formula & symmetry & system & functional & result \\
\hline
AgNaGeS$_{3}$ & P2$_{1}$ & - & PBE+D3(BJ) & average volume per atom 23.7 Å^3/atom \\
MgCdSTe & P3m1 & +1% biaxial strain in the (0001) plane & PBE & lowest Γ-point phonon frequency excluding acoustic modes (imaginary reported as negative) 40.92 cm^-1 \\
Al$_{2}$GaCu$_{2}$ & P3m1 & at 2 GPa & LAK & density of states N(E) averaged over approximately E$_{F}$ ± 0.2 eV 0.232 states/eV per atom \\
NiO & P6$_{3}$/mmc & - & PBEsol & net magnetization 0.00 μ_B/atom \\